Simulation summary

r²SCAN gives Ba2MgGa2P4 in C2/m, No. 12 a √⟨u_a²⟩ of Ga at 298 K of 0.102 angstrom, a b-axis RMS displacement of Ga at 298 K of 0.093 angstrom, a 298 K rms displacement ⟨u_c²⟩^(1/2) of gallium atoms of 0.108 angstrom, a √⟨u_a²⟩ of P at 298 K of 0.103 angstrom, a b-axis RMS displacement of P at 298 K of 0.095 angstrom and a 298 K rms displacement ⟨u_c²⟩^(1/2) of phosphorus atoms of 0.098 angstrom.
r2SCAN+rVV10 gives Sr2ZnAsP in Cmc21, No. 36 a √⟨u_a²⟩ of Sr at 298 K of 0.093 angstrom, a b-axis RMS displacement of Sr at 298 K of 0.102 angstrom, a 298 K rms displacement ⟨u_c²⟩^(1/2) of strontium atoms of 0.102 angstrom, a √⟨u_a²⟩ of Zn at 298 K of 0.091 angstrom, a b-axis RMS displacement of Zn at 298 K of 0.117 angstrom and a 298 K rms displacement ⟨u_c²⟩^(1/2) of zinc atoms of 0.125 angstrom.
r²SCAN gives BaZn2(PO4)2 in P21/c, No. 14 a √⟨u_a²⟩ of Ba at 298 K of 0.098 angstrom, a b-axis RMS displacement of Ba at 298 K of 0.096 angstrom, a 298 K rms displacement ⟨u_c²⟩^(1/2) of barium atoms of 0.116 angstrom, a √⟨u_a²⟩ of Zn at 298 K of 0.104 angstrom, a b-axis RMS displacement of Zn at 298 K of 0.094 angstrom and a 298 K rms displacement ⟨u_c²⟩^(1/2) of zinc atoms of 0.104 angstrom.
r²SCAN gives CuZnPtO4 in Imma a √⟨u_a²⟩ of Cu at 298 K of 0.074 angstrom, a b-axis RMS displacement of Cu at 298 K of 0.068 angstrom, a 298 K rms displacement ⟨u_c²⟩^(1/2) of copper atoms of 0.080 angstrom, a √⟨u_a²⟩ of Zn at 298 K of 0.081 angstrom, a b-axis RMS displacement of Zn at 298 K of 0.074 angstrom and a 298 K rms displacement ⟨u_c²⟩^(1/2) of zinc atoms of 0.078 angstrom.
r²SCAN gives Er2OS2 in P21/c a √⟨u_a²⟩ of Er at 298 K of 0.075 angstrom, a b-axis RMS displacement of Er at 298 K of 0.073 angstrom, a 298 K rms displacement ⟨u_c²⟩^(1/2) of erbium atoms of 0.074 angstrom, a √⟨u_a²⟩ of O at 298 K of 0.076 angstrom, a b-axis RMS displacement of O at 298 K of 0.076 angstrom and a 298 K rms displacement ⟨u_c²⟩^(1/2) of oxygen atoms of 0.077 angstrom.
r²SCAN gives C-type lutetium pyrosilicate a √⟨u_a²⟩ of Lu at 298 K of 0.062 angstrom, a b-axis RMS displacement of Lu at 298 K of 0.062 angstrom, a 298 K rms displacement ⟨u_c²⟩^(1/2) of lutetium atoms of 0.072 angstrom, a √⟨u_a²⟩ of Si at 298 K of 0.060 angstrom, a b-axis RMS displacement of Si at 298 K of 0.068 angstrom and a 298 K rms displacement ⟨u_c²⟩^(1/2) of silicon atoms of 0.060 angstrom.
r²SCAN gives VAu2 in Immm a √⟨u_a²⟩ of V at 298 K of 0.088 angstrom, a b-axis RMS displacement of V at 298 K of 0.081 angstrom, a 298 K rms displacement ⟨u_c²⟩^(1/2) of vanadium atoms of 0.070 angstrom, a √⟨u_a²⟩ of Au at 298 K of 0.087 angstrom, a b-axis RMS displacement of Au at 298 K of 0.085 angstrom and a 298 K rms displacement ⟨u_c²⟩^(1/2) of gold atoms of 0.071 angstrom.
r²SCAN gives Sr7CaPt2O12 in R32, No. 155 a 298 K rms displacement ⟨u_c²⟩^(1/2) of oxygen atoms of 0.078 angstrom and an rms displacement of O perpendicular to c at 298 K of 0.086 angstrom.